TiRu3 (Pm-3m, #221) by HSE06 -> B0 283 GPa
Mg2Ga2Te2Se3 (P-3m1, #164) by LDA -> B0 41 GPa
Ti4CoRh (P4/mmm, #123) by PBEsol -> B0 170 GPa
Pt2TiTeSe5 (Cm) by PBEsol -> B0 42 GPa
HfBi (P213, #198) by HSE06 -> B0 105 GPa
LiGe2 (R-3m, #166) by PBEsol -> B0 34 GPa
IrCo2PdGa4 (C2) by SevenNet-0 (machine-learned potential) -> B0 152 GPa
Gd2S2Te (P-3m1, #164) by PET-OMat-S (machine-learned potential) -> B0 56 GPa